Simulation summary

Crystal & Symmetry & Method & Result \\
\hline
Cr$_3$Fe$_3$Li$_4$Sb$_2$O$_{16}$ & #8 & r²SCAN+U & ρ$_{calc}$ 4.90 g/cm3; signed distance to the hull of all other phases (positive above) 8 meV/atom \\
Li12Pa3NbSe16 & C2 & DFT-r2SCAN & ρ$_{calc}$ 5.12 g/cm3; signed distance to the hull of all other phases (positive above) 2 meV/atom; cohesive energy (E$_{coh}$) 4.09 eV atom⁻¹ \\
Co$_2$VB$_4$ & #71 & DFT-r2SCAN & elongation of the equilibrium crystal shape 1.04; flatness of the Wulff polyhedron 1.01; weighted surface energy of the Wulff shape 2.675 J/m^2; ΔE$_f$ (5 nm particle) -0.342 eV atom⁻¹; sphericity Ψ of the equilibrium particle shape 0.90 \\
BeCd$_4$Se$_5$ & #82 & r²SCAN+rVV10, without spin-orbit coupling, over all directions & electron effective mass 0.14 m₀ \\